Compound & Symmetry & System & Functional & Remark & Isotropic hyperfine coupling constant a$_{iso}$ for ⁶³Cu [MHz] \\
\hline
wurtzite ZnO & P63mc & Cu on Zn's site next to N on O's site, charge +3, spin 1/2, about Cs symmetry, nucleus: Cu with 2 O at 1.81 Å and 1 N at 1.88 Å, part of the defect, 1.88 Å from the atom with the most spin & DD-PBE0 on HSE06 geometries & transition-metal guests' couplings missed their lab check; may be spin-contaminated; much of the isotropic part may be the PAW potential's error; the orbital term is left out, and may be large & 31.0 \\
germanium & - & substitutional copper, at the measured lattice, charge -2, spin 1/2, about Cs symmetry, nucleus: Cu with 4 Ge at 2.30 to 2.35 Å, part of the defect, 2.35 Å from the atom with the most spin & r²SCAN on HSE06 geometries & transition-metal guests' couplings missed their lab check; probably depends on the cell's size; sensitive to the k-mesh; much of the isotropic part may be the PAW potential's error; rough, as it's sensitive to the k-mesh; the orbital term is left out, and may be large & -31.5 \\
argutite (germanium oxide) & - & copper substituting for germanium, charge 0, spin 3/2, about Cs symmetry, nucleus: Cu with 6 O at 1.90 to 1.98 Å, part of the defect and with the most spin & DD-PBE0 on HSE06 geometries & transition-metal guests' couplings missed their lab check; much of the isotropic part may be the PAW potential's error; the orbital term is left out, and may be large & -198 \\